First-principles data

At the HISS level, an As dangling bond (backed by two Ga and one As) near the interface of Al2O3 on As-terminated GaAs(001) (1.6 Å into the GaAs from interface 2, the lower As-terminated (001) face of GaAs against Al2O3, total charge 0, reaction: As-H + H′2 → As-H′ + HH′) (remark: one path at one site in one model; an end point may not be fully relaxed; more than one step, with one saddle converged; not checked against measurements) shows an energy of the transition state relative to the neutral passivated site alone and H2 in the gas of 1.23 eV.
According to hybrid DFT (HSE06), an As dangling bond (backed by one Al, one Ga and one In) near the interface of Al2O3 on As-terminated In0.5Ga0.5As(001) (1.1 Å into the In0.5Ga0.5As from interface 1, the upper As-terminated (001) face of In0.5Ga0.5As against Al2O3, total charge 0, reaction: As-H + H′2 → As-H′ + HH′) (remark: one path at one site in one model; an end point may not be fully relaxed; more than one step, with one saddle converged; not checked against measurements) has an energy of the transition state relative to the neutral passivated site alone and H2 in the gas of 1.41 eV.